* scandium aluminum gallium oxide (Sc₂AlGaO₆) [R3]: MACE-MPA-0 (machine-learned potential) transverse wave speed c_T in a polycrystalline solid 4.423 km/s, elastic-constant Debye temperature T_D 670.4 K
* cesium palladium platinum sulfide (Cs₂Pd₂PtS₄) [Fmmm]: GGA-PBEsol transverse wave speed c_T in a polycrystalline solid 1.317 km/s, elastic-constant Debye temperature T_D 147.9 K